Computed values

- CaFeRuB<sub>2</sub> (space group I-4m2, tetragonal): DFT (r2SCAN) plasma frequency 2.50 eV, rms Fermi velocity 4.15 ×10⁵ m/s, resistivity times mean free path 33.7 ×10⁻¹⁶ Ω m², lowest plasma frequency 0.52 eV, highest plasma frequency 3.04 eV, resistivity times mean free path along best axis 22.9 ×10⁻¹⁶ Ω m²
- ordered ZrNiCuIn<sub>0.5</sub>Al<sub>0.5</sub> (space group P-4m2, tetragonal): DFT (r2SCAN) plasma frequency 3.28 eV, rms Fermi velocity 3.94 ×10⁵ m/s, resistivity times mean free path 18.9 ×10⁻¹⁶ Ω m², lowest plasma frequency 3.20 eV, highest plasma frequency 3.31 eV, resistivity times mean free path along best axis 18.4 ×10⁻¹⁶ Ω m²